Calculated properties

## orthorhombic AgCuAl₂ (Pmmm, no. 47), (110) surface plane, d_slab = 4.1 Å
DFT (PBEsol) results
remark: doubtful
density of states N(E) averaged over approximately E_F ± 0.2 eV: 0.404 states/eV per atom